Calculated properties

1. Hf4Ta3Sn2C6 [P-3m1]: DFT-r2SCAN density ρ 12.48 g/cm^3, E_hull (compound itself excluded from the hull) 45 meV atom⁻¹, E_coh per atom 7.55 eV per atom, D(EF) 0.23 per eV per atom
2. CsNa₂TaP₈ [P4/nnc]: r2SCAN+rVV10 density ρ 3.16 g/cm^3, E_hull (compound itself excluded from the hull) 139 meV atom⁻¹, E_coh per atom 3.73 eV per atom
3. TlHoW₂O₈ [C2/c]: DFT-r2SCAN density ρ 9.05 g/cm^3, E_hull (compound itself excluded from the hull) -37 meV atom⁻¹
4. Cu₁₅Sb₄BTe₂₀ [I-4]: DFT-r2SCAN density ρ 6.17 g/cm^3, E_hull (compound itself excluded from the hull) 52 meV atom⁻¹, E_coh per atom 3.05 eV per atom, D(EF) 0.45 per eV per atom